DFT results

amorphous In-Ga-Zn oxide (In:Ga:Zn = 3:1:2), In atom (bonded to 6 O; 3.69 Å from the defect) at interstitial H (charge -1; as H on metal; nearest metals In at 1.8 Å, Zn at 1.8 Å, In at 2.8 Å, Zn at 2.8 Å and Zn at 3.0 Å)
functional: LAK on r2SCAN geometries
remark: such values missed their lab check, which had only other elements; a learned potential made the glass; usually not the lowest form at this charge; includes a lasting rearrangement of the glass
¹¹⁵In nuclear quadrupole coupling constant (C_Q): -65 MHz

5-layer stack of BN in Ab Ba Ac Ba Ab stacking, sites lettered from the bottom, anions in capitals
functional: r2SCAN+rVV10
remark: not checked against measurements
calculated E$_{gap}$: 4.90 eV

Cl* on Ru(0001) with 23.6 pre-adsorbed B* per nm², 1.02 nm² cell
functional: RPBE//rev-vdW-DF2
remark: the same calculation in rev-vdW-DF2 missed its lab check on clean surfaces; the surface itself rearranges; the layer has a lower arrangement that the search missed; the search may have missed a lower arrangement of the layer
adsorption energy, with more negative values meaning stronger binding: -3.06 eV
weakening of adsorption relative to the clean surface (positive if weaker): 0.33 eV

a-InGaZnO$_{4}$, In atom (bonded to 5 O; to 6 O without the defect; 2.48 Å from the defect) at an O vacancy (charge +2; the missing O was bonded to 1 In, 1 Ga and 1 Zn; nearest metals Zn at 2.0 Å, Ga at 2.3 Å, In at 2.5 Å, Ga at 3.1 Å and Ga at 3.3 Å)
functional: r2SCAN meta-GGA
remark: such values missed their lab check, which had only other elements; a learned potential made the glass
¹¹⁵In nuclear quadrupole coupling constant (C_Q): 335 MHz
η$_{Q}$: 0.65